Calculated properties

Within HSE06, Au$_3$Al$_2$RhS$_6$ (C2/m) (remark: doubtful: it includes the strain energy of another functional's geometry) is found to have an energy of mixing ΔE$_{mix}$ (reference states: AuRhS$_2$ and AuAlS$_2$, both in space group R$\bar{3}$m) of -29.24 meV per atom.